Calculated properties

r2SCAN run on interstitial F at the coincidence interface of B20 CoSi(001) with Ti(0001), most stable interstitial site, one solute atom per 1.15 nm², matched at 6:15 surface cells, rotated by 0°, Ti strained by 3.4% and -0.5% (remark: not checked against measurements; an idealized interface, with no sites tried inside the Ti; the partner has distorted; r2SCAN probably overstates its magnetism; a lower, rearranged form isn't counted; may not be fully relaxed; the host has moments that may be an artifact; the interface was relaxed in a higher electronic state) finished: ΔE_seg (bulk interstitial reference in CoSi, negative = segregation favored) = -6.35 eV